formula; case; theory; remark; S 2p3/2 XPS peak position on a Fermi-referenced binding-energy scale calibrated with one measured line [eV]
clean RuAl(110) surface; S atom (bonded to H and C, and to 2 Ru of the surface) of intact adsorbed EtSH, surface concentration Γ = 1.00 nm⁻²; r2SCAN ΔSCF on r2SCAN+rVV10 geometries; "its lab check passed, but had no case like this; at best metastable, as a reacted form is lower"; 164.12